Sn3GaSc2(001) slab in I4_1/amd, tetragonal, 15.1 Å film | HISS (remark: doubtful: it includes the strain energy of another functional's geometry) | surface formation energy 0.96 J m⁻²
Pd2Pt2Sr2P3(100) slab in I-4m2, tetragonal, 4.2 Å film | GGA-PBEsol | surface formation energy 1.25 J m⁻²
CoFeMn2(11-20) slab in R3m, rhombohedral, 6.1 Å film | r²SCAN | surface formation energy 2.01 J m⁻²
Cu3Ag(001) slab in Imma, orthorhombic, 14.8 Å film | r²SCAN | surface formation energy 1.12 J m⁻²
PtSe(101) slab in P4_2/m, tetragonal, 9.6 Å film | r²SCAN | surface formation energy 0.91 J m⁻²
LaSrTeSe(11-20) slab in R3m, rhombohedral, 4.4 Å film | PET-OMat-S (machine-learned potential) | surface formation energy 0.58 J m⁻²
Y2Al in Pnma, (001) surface, 9.4 Å film | mBEEF (remark: doubtful: it includes the strain energy of another functional's geometry) | surface formation energy 1.24 J m⁻²
Fe3Pt in I4/mmm, (100) surface, 3.7 Å film | MACE-MPA-0 (machine-learned potential) | surface formation energy 2.12 J m⁻²
Ti2PbO5(100) slab in Pmmn, orthorhombic, 7.4 Å film | GGA-PBEsol | surface formation energy 0.69 J m⁻²
Al2In3As4Sb(100) slab in Imm2, orthorhombic, 8.5 Å film | r²SCAN+SOC (remark: doubtful: it includes the strain energy of another functional's geometry) | surface formation energy 0.60 J m⁻²
Zn3Hg2Te5(010) slab in Cm, monoclinic, 6.6 Å film | DFT-LDA (remark: doubtful: it includes the strain energy of another functional's geometry) | surface formation energy 0.35 J m⁻²
Al3Cu3Ni(11-20) slab in R3m, rhombohedral, 4.0 Å film | GGA-PBEsol | surface formation energy 1.67 J m⁻²
TaNbCN in P3m1, (11-20) surface, 6.0 Å film | r²SCAN | surface formation energy 2.89 J m⁻²
VHfGe(001) slab in P4/nmm, tetragonal, 21.6 Å film | HSE (remark: doubtful: it includes the strain energy of another functional's geometry) | surface formation energy 2.39 J m⁻²
NiVLaP2(100) slab in I-4m2, tetragonal, 7.6 Å film | r²SCAN+rVV10 (remark: doubtful: it includes the strain energy of another functional's geometry) | surface formation energy 1.45 J m⁻²
Cu3Pd3Cr(0001) slab in P6_3/m, hexagonal, 11.0 Å film | HSE (remark: not the ground state; doubtful: it includes the strain energy of another functional's geometry) | surface formation energy 1.18 J m⁻²
NaTlO2 in I41/amd, (001) surface, 9.4 Å film | r²SCAN | surface formation energy 1.03 J m⁻²
monoclinic hafnium oxide(100) slab in P2_1/c, monoclinic, 15.1 Å film | r²SCAN+SOC (remark: doubtful: it includes the strain energy of another functional's geometry) | surface formation energy 1.92 J m⁻²
Al3AgTa2(10-10) slab in P6_3/mmc, hexagonal, 13.4 Å film | EAM (force field) | surface formation energy 1.30 J m⁻²
MnSb2O6 in P-31m, (11-20) surface, 5.2 Å film | LDA+U (remark: doubtful: it includes the strain energy of another functional's geometry) | surface formation energy 1.75 J m⁻²
H2InPO5(100) slab in P-1, triclinic, 10.4 Å film | rMS-RPBEl (remark: doubtful: it includes the strain energy of another functional's geometry) | surface formation energy 0.75 J m⁻²
In2CuLa(110) slab in Cmcm, orthorhombic, 8.3 Å film | GGA-PBEsol | surface formation energy 1.11 J m⁻²
NiPtCoFe(100) slab in I-4m2, tetragonal, 7.3 Å film | GGA-PBEsol | surface formation energy 2.64 J m⁻²
ScNaCs2H6(110) slab in Fm-3m, cubic, 9.4 Å film | HSE | surface formation energy 0.29 J m⁻²